DFT results

When Al2BN3 (space group #156) (at 6 gigapascals) is calculated with GGA-PBE, the hole effective mass m_h* harmonically averaged over directions is 0.857 m0.
When InN (ε_biax = +1% in the (0001) plane) is calculated with GGA-PBEsol, the E_strained − E_unstrained is 2.214 meV/atom and the average of the two in-plane principal stresses (tension taken as positive) is 2.417 GPa.
When Mg6S5Se (space group #156) (ε_biax = +1% in the (10-10) plane) is calculated with GGA-PBEsol, the V/N is 23.3 A^3/atom.
When PtPdSi (space group #216) is calculated with GGA-PBE (remark: doubtful), the mean density of states in a window of roughly ±0.2 eV centred on E_F is 1.172 states/eV per atom and the mean Fermi speed is 3.419 10⁵ m/s.